Computed values

Calculations on the gas-phase reaction Si(CF3)(OMe)3 → Si(OMe)3 + CF3 with a collision-limit estimate on ωB97M-V//PBE0-D3(BJ) (remark: not checked against measurements) yield a log10 of an upper bound on the high-pressure rate constant in s⁻¹ (200 °C) of -24.9, a log10 of an upper bound on the high-pressure rate constant in s⁻¹ (300 °C) of -17.1 and a log10 of an upper bound on the high-pressure rate constant in s⁻¹ (400 °C) of -11.7.
Calculations on the gas-phase reaction WFCl5 → WFCl4 + Cl with a collision-limit estimate on r2SCAN-D4//PBE0-D3(BJ) (remark: not checked against measurements) yield a log10 of an upper bound on the high-pressure rate constant in s⁻¹ (200 °C) of -10.1, a log10 of an upper bound on the high-pressure rate constant in s⁻¹ (300 °C) of -5.3 and a log10 of an upper bound on the high-pressure rate constant in s⁻¹ (400 °C) of -1.9.
With a collision-limit estimate on ωB97M(2)//PBE0-D3(BJ), we obtain for the gas-phase reaction ZnMe(OPh) → ZnMe + OPh (remark: not checked against measurements) a log10 of an upper bound on the high-pressure rate constant in s⁻¹ (200 °C) of -17.2, a log10 of an upper bound on the high-pressure rate constant in s⁻¹ (300 °C) of -11.0 and a log10 of an upper bound on the high-pressure rate constant in s⁻¹ (400 °C) of -6.6.
With a collision-limit estimate on ωB97M-V//PBE0-D3(BJ), we obtain for the gas-phase reaction SbMe2(OiPr) → SbMe2 + OiPr (remark: not checked against measurements) a log10 of an upper bound on the high-pressure rate constant in s⁻¹ (200 °C) of -13.4, a log10 of an upper bound on the high-pressure rate constant in s⁻¹ (300 °C) of -7.7 and a log10 of an upper bound on the high-pressure rate constant in s⁻¹ (400 °C) of -3.7.
With a collision-limit estimate on CCSD(T)//PBE0-D3(BJ), we obtain for the gas-phase reaction WCl5(OSiMe3) → WCl5 + OSiMe3 (remark: not checked against measurements; spin-orbit coupling is treated only roughly) a log10 of an upper bound on the high-pressure rate constant in s⁻¹ (200 °C) of -18.6, a log10 of an upper bound on the high-pressure rate constant in s⁻¹ (300 °C) of -11.9 and a log10 of an upper bound on the high-pressure rate constant in s⁻¹ (400 °C) of -7.2.
Calculations on the gas-phase reaction Zr(OH)3 → Zr(OH)2 + OH with a collision-limit estimate on ωB97M-V//PBE0-D3(BJ) (remark: not checked against measurements; spin-contaminated; a ground state's spin is unsure) yield a log10 of an upper bound on the high-pressure rate constant in s⁻¹ (200 °C) of -44.4, a log10 of an upper bound on the high-pressure rate constant in s⁻¹ (300 °C) of -33.8 and a log10 of an upper bound on the high-pressure rate constant in s⁻¹ (400 °C) of -26.4.
With a collision-limit estimate on ωB97M-V//PBE0-D3(BJ), we obtain for the gas-phase reaction [GaMe2(OEt)]2 → 2 GaMe2(OEt) (remark: not checked against measurements) a log10 of an upper bound on the high-pressure rate constant in s⁻¹ (200 °C) of -0.5, a log10 of an upper bound on the high-pressure rate constant in s⁻¹ (300 °C) of 3.1 and a log10 of an upper bound on the high-pressure rate constant in s⁻¹ (400 °C) of 5.6.
Calculations on the gas-phase reaction SiH2(CO) → SiH2 + CO with a collision-limit estimate on CCSD(T)//PBE0-D3(BJ) (remark: not checked against measurements) yield a log10 of an upper bound on the high-pressure rate constant in s⁻¹ (200 °C) of 7.0, a log10 of an upper bound on the high-pressure rate constant in s⁻¹ (300 °C) of 8.7 and a log10 of an upper bound on the high-pressure rate constant in s⁻¹ (400 °C) of 9.8.
Calculations on the gas-phase reaction Ti(NMe2)3(hfac) → Ti(NMe2)3 + hfac (hfac: hexafluoroacetylacetonato) with a collision-limit estimate on ωB97M(2)//PBE0-D3(BJ) (remark: not checked against measurements) yield a log10 of an upper bound on the high-pressure rate constant in s⁻¹ (200 °C) of -31.9, a log10 of an upper bound on the high-pressure rate constant in s⁻¹ (300 °C) of -22.6 and a log10 of an upper bound on the high-pressure rate constant in s⁻¹ (400 °C) of -16.0.
With a collision-limit estimate on ωB97M(2)//PBE0-D3(BJ), we obtain for the gas-phase reaction CoBr2 → CoBr + Br (remark: not checked against measurements) a log10 of an upper bound on the high-pressure rate constant in s⁻¹ (200 °C) of -21.8, a log10 of an upper bound on the high-pressure rate constant in s⁻¹ (300 °C) of -15.1 and a log10 of an upper bound on the high-pressure rate constant in s⁻¹ (400 °C) of -10.4.
With a collision-limit estimate on ωB97M(2)//PBE0-D3(BJ), we obtain for the gas-phase reaction [Cu(OMe)]2 → 2 Cu(OMe) (remark: not checked against measurements) a log10 of an upper bound on the high-pressure rate constant in s⁻¹ (200 °C) of -6.0, a log10 of an upper bound on the high-pressure rate constant in s⁻¹ (300 °C) of -1.9 and a log10 of an upper bound on the high-pressure rate constant in s⁻¹ (400 °C) of 1.0.
With a collision-limit estimate on PBE0-D3(BJ), we obtain for the gas-phase reaction WCl5(CO) → WCl5 + CO (remark: not checked against measurements; spin-orbit coupling is treated only roughly) a log10 of an upper bound on the high-pressure rate constant in s⁻¹ (200 °C) of 12.0 and a log10 of an upper bound on the high-pressure rate constant in s⁻¹ (300 °C) of 12.9.